Calculated properties

* Ir [#225], free-standing (111) slab, 0.44 nm thick,, 2 atomic layers: RPBE on rescaled r2SCAN geometries (remark: this method missed its lab check on elements' work functions) work function 5.29 eV
* H–O bond cleavage in OH* to form H* and O* on Ni-terminated δ-Ni2Si(100) (axis convention b < a < c): rev-vdW-DF2 O-H distance in the transition state (breaking bond) 1.45 Å, magnitude of the transition state's imaginary frequency (rigid slab) 1423 cm-1, net Bader charge on the adsorbate in the transition state -1.13 e, zero-point correction to the forward barrier -0.20 eV
* WC [#187], free-standing (10-10) slab, 0.51 nm thick,, 4 atomic layers, unlike faces with the top one C-terminated, 300 K, current along [0001], by projection on atomic spheres: DFT (r2SCAN) (remark: magnetic here, unlike the bulk, perhaps spuriously; functionals differ widely on its moments) share of the ballistic conductance (layer 1 from the top, C) 6.7 %, share of the ballistic conductance (layer 2 from the top, W) 18.4 %, share of the ballistic conductance (layer 3 from the top, C) 6.5 %, share of the ballistic conductance (layer 4 from the top, W) 68.4 %
* bare α-Al2O3(0001) slab, ordered monolayer of the thiol C6H5F9S (R-SH → RS* + H*, R = 1H,1H,2H,2H-perfluorohexyl, H* on a surface anion): rev-vdW-DF2 (remark: this kind of calculation missed its lab check) packing density with the lowest energy per molecule (out of 2.04, 2.56 and 3.41) 2.04 molecules/nm²